Computed values

Calculations on rhombohedral ordered Cd0.2Hg0.2Zn0.6S (space group R3m) with TPSSh yield a calculated smallest direct gap of 1.654 eV. Calculations on monoclinic ordered AuInTe0.5Se1.5 (space group C2) with B1WC yield a calculated smallest direct gap of 1.517 eV. With DD-r²SCANH, we obtain for monoclinic InLi2O4Rh (space group P2/m) a calculated smallest direct gap of 3.874 eV. With GW (G0W0@r²SCAN), we obtain for triclinic FLaO3Se (space group P-1) a calculated smallest direct gap of 7.221 eV.